| crystal | space group | system | functional | remark | result | measured |
|---|---|---|---|---|---|---|
| CdI2-type SiS2 | P-3m1 | +2.25% uniaxial strain along [11-20], other dimensions held | r²SCAN+D3(BJ) | - | lowest Γ-point phonon frequency excluding acoustic modes (imaginary reported as negative) 236.0 1/cm | - |
| orthorhombic CrTi2 | Cmcm, orthorhombic | (001) in-plane biaxial strain of -1% | r²SCAN | without LO-TO splitting | highest Γ-point phonon frequency 287 1/cm | - |
| trigonal ordered In0.25Al0.75Sb | P3m1, trigonal | (11-20) in-plane biaxial strain of +1% | HSE06 | - | unit-cell parameter a 4.440 Å; lattice constant c 14.70 Å; theoretical density 4.554 g/cm3; average nearest-neighbor distance ⟨dNN⟩ 2.706 Å; distance from indium to the closest atom in its first coordination shell 2.776 Å; maximum first-shell bond length around indium 2.849 Å | - |
| triclinic SnKS3 | P-1, triclinic | (001) in-plane biaxial strain of -3% | HSE06 | - | calculated minimum direct band gap 2.656 eV | - |
| tetragonal GaPtLaAl2 | I4mm, tetragonal | - | rVV10 | - | volume 20.7 Å^3/atom | - |
| monoclinic Pt2Co3Cu | P2/m, monoclinic | - | PBEsol | - | volume 12.3 Å^3/atom | - |
| monoclinic Al2S3 | C2/m, monoclinic | (001) in-plane biaxial strain of -3% | r²SCAN+D3(BJ) | - | calculated minimum direct band gap 2.783 eV | unstrained Al2S3 (α, P61): band gap 4.1 eV (300 K) |
| monoclinic GaAl2InAs2Sb2 | Pm, monoclinic | - | r²SCAN | without LO-TO splitting | highest Γ-point phonon frequency 353 1/cm | - |
| CsAuF6 | R-3 | -1% biaxial strain in the (10-10) plane | SevenNet-l3i5 (machine-learned potential) | - | volume 19.1 Å^3/atom | - |
| trigonal PtTiS3Te | P3m1, trigonal | - | v2-sregTM | - | calculated electronic band gap 0.00 eV | - |
| trigonal Sn2Zn2CaBa | P-3m1, trigonal | - | HSE06 | - | heat of formation -0.57 eV atom⁻¹ | - |
| PbCd2SSe2 | P-3m1 | - | r²SCAN | - | harmonic mean of the directional hole effective masses 0.500 m_e | - |